DFT results

Ir₂NiGa (space group Fm3̄m) by SCAN+rVV10 => near-Fermi-level density of states (DOS, window half-width ≈ 0.4 eV) 0.673 states/eV per atom, spin polarization P close to the Fermi level -50.67 %, largest on-site spin moment 1.107 μ_B